First-principles data

We ran r2SCAN+U on MnSn₂O₆ [P4₂/mnm, tetragonal] (at 600 kelvin) and found that its phonon frequency below which 50% of the heat is carried for a grain size of 100 nm is 110 1/cm and its phonon frequency below which 90% of the heat is carried for a grain size of 100 nm is 258 1/cm.
We ran r2SCAN+U on MnB₂O₄ [C2/c, monoclinic] (at 300 kelvin) and found that its phonon frequency below which 50% of the heat is carried for a grain size of 100 nm is 165 1/cm and its phonon frequency below which 90% of the heat is carried for a grain size of 100 nm is 585 1/cm.